First-principles data

r²SCAN ΔSCF run on β-Ga2O3, Mg–Sn defect pair (Mg_Ga–Sn_Ga), charge 0, on the Ga site with 6 O at 1.94 to 2.07 Å, atom: Mg with 6 O at 1.99 to 2.17 Å, part of the defect (remark: such values missed their lab check, which had only other elements; the frozen core may make Mg's shifts 10 to 20% too large) finished: Mg 2p BE shift referenced to the magnesium-on-gallium defect with charge -1 = 0.45 eV, initial-state term of ΔEB(Mg 2p) (reference: Mg on the Ga site, defect charge -1) = 0.45 eV, final-state component of the Mg 2p CLS (vs. Mg_Ga with q = -1) = 0.00 eV
PBEsol ΔSCF on r²SCAN geometries run on h-BN (P63/mmc), Mg on B's site next to a vacancy of N, at the measured lattice, charge 0, atom: Mg with 3 N at 1.90 to 2.29 Å and 2 B at 2.44 Å, part of the defect (remark: such values missed their lab check, which had only other elements; the frozen core may make Mg's shifts 10 to 20% too large) finished: Mg 2p BE shift referenced to the magnesium-on-boron defect with charge -1 = 1.82 eV